DFT results

Crystal & Symmetry & Functional & Result \\
\hline
PuPbK₂Cl₈ & P2/m & r2SCAN+U & V_zz(K) 1.38 ×10²¹ V/m²; asymmetry parameter of the electric field gradient at K 0.45; absolute value of the nuclear quadrupole coupling constant of potassium 2.02 MHz; highest K NQR frequency 1.04 MHz; V_zz(Pb) -40.2 ×10²¹ V/m²; asymmetry parameter of the electric field gradient at Pb 0.33 \\
Pd₉YLa₂ & P4/mmm & r²SCAN & Pd 4d electron count per atom (filled states) 9.3; barycentre of the filled part of the Pd 4d band referenced to the Fermi energy -2.66 eV \\
Sn₈Cu₂Pt & C2/m & r²SCAN & width of the hyperbolic region 0.00 eV; mean imaginary part of the interband dielectric function from 800 to 2500 nm 63 \\
TaNi14Zn & P4/mmm & r²SCAN & Ta 5d partial density of states at the Fermi level per eV per Ta atom 0.40; Ni 3d partial density of states at the Fermi level per eV per Ni atom 1.01; Zn 3d partial density of states at the Fermi level per eV per Zn atom 0.012 \\
C₈H₂₀N₄P₂S₂ & P2₁/c & r2SCAN+SOC & r2SCAN band gap with spin-orbit coupling 2.99 eV \\
Al₂InPd₈ & C2/m & r²SCAN & L* (CIELAB colour) 81; CIE 1976 a* coordinate 0.00; b* coordinate in CIELAB colour space 5; C*_ab 5 \\
Zn₈Ni & I4/mmm & r²SCAN & bare Drude plasma energy 7.88 eV; lowest bare plasma energy over all polarisations 7.53 eV; lowest plasmon excitation energy 12.74 eV; plasmonic quality factor −ε_1/ε_2 at 633 nm 0.93; opaque-surface solar absorptance α_sol 24 %; daylight transmittance of a 10 nm film 19 % \\
IrCa₄ & I4₁/amd & r²SCAN & 400–700 nm absorption cross section per volume of a sphere in water in the small-particle limit 39 μm²/μm³; 700–1350 nm absorption cross section per volume of a sphere in water in the small-particle limit 7.2 μm²/μm³ \\
InNiMg₂ & P4/mmm & r²SCAN & imaginary part of the interband dielectric function at 0.5 eV 65; imaginary part of the interband dielectric function at 0.75 eV 88; imaginary part of the interband dielectric function at 1 eV 41; imaginary part of the interband dielectric function at 1.25 eV 30; imaginary part of the interband dielectric function at 1.5 eV 26; imaginary part of the interband dielectric function at 2 eV 18 \\
CaY2Au4Zn & R-3m & r²SCAN & intraband plasma frequency 4.43 eV; Fermi-surface rms average of v_F 5.79 ×10⁵ m/s; resistivity–mean free path product (ρλ) 16.2 ×10⁻¹⁶ Ω m²; ω_p,min 4.38 eV; maximum plasma frequency 4.53 eV; ρλ product along the best axis 15.9 ×10⁻¹⁶ Ω m² \\
BaGeSb & P-6m2 & r2SCAN+rVV10 & reflection dip wavelength λ_dip 710 nm; reflectance at the dip 32 % \\
GaCu₆Sc₁₂ & Im3̄ & r²SCAN & nearest-neighbour spacing d(Cu–Cu) 2.37 Å; NN Sc–Cu separation 2.51 Å; NN Sc–Ga separation 3.15 Å \\